{"formula": "RuAl2", "sg": "I4/mmm", "case": "T/K = 300", "xc": "DFT-r2SCAN", "median mean free path of heat carriers [nm]": 28, "thermal-conductivity-weighted median phonon group velocity [km/s]": 3.6, "median lifetime of heat-carrying phonons [ps]": 7.5}
{"formula": "Pd3As2S8", "sg": "P-3m1", "case": "T/K = 300", "xc": "r2SCAN+rVV10", "median mean free path of heat carriers [nm]": 47, "thermal-conductivity-weighted median phonon group velocity [km/s]": 1.6, "median lifetime of heat-carrying phonons [ps]": 25}
{"formula": "LuBiO4", "sg": "C2/c", "case": "T/K = 600", "xc": "DFT-r2SCAN", "median mean free path of heat carriers [nm]": 6.0, "thermal-conductivity-weighted median phonon group velocity [km/s]": 2.4, "median lifetime of heat-carrying phonons [ps]": 2.5}
{"formula": "CuZn2GaTe4", "sg": "I-42m", "case": "at 300 K", "xc": "r2SCAN+rVV10", "median mean free path of heat carriers [nm]": 190, "thermal-conductivity-weighted median phonon group velocity [km/s]": 2.1, "median lifetime of heat-carrying phonons [ps]": 92}
{"formula": "CuIn2S4", "sg": "I-4", "case": "T/K = 300", "xc": "DFT-r2SCAN", "median mean free path of heat carriers [nm]": 51, "thermal-conductivity-weighted median phonon group velocity [km/s]": 1.9, "median lifetime of heat-carrying phonons [ps]": 24}
{"formula": "Ba2TaAs3", "sg": "Cmcm", "case": "T/K = 300", "xc": "r2SCAN+rVV10", "median mean free path of heat carriers [nm]": 17, "thermal-conductivity-weighted median phonon group velocity [km/s]": 1.8, "median lifetime of heat-carrying phonons [ps]": 9.9}
{"formula": "CrRh3", "sg": "Pm-3m", "case": "T/K = 300", "xc": "DFT-r2SCAN", "median mean free path of heat carriers [nm]": 26, "thermal-conductivity-weighted median phonon group velocity [km/s]": 2.3, "median lifetime of heat-carrying phonons [ps]": 14}
{"formula": "Sr2MnTiO6", "sg": "P4/mmm", "case": "T/K = 300", "xc": "r2SCAN+U", "median mean free path of heat carriers [nm]": 4.3, "thermal-conductivity-weighted median phonon group velocity [km/s]": 4.1, "median lifetime of heat-carrying phonons [ps]": 1.1}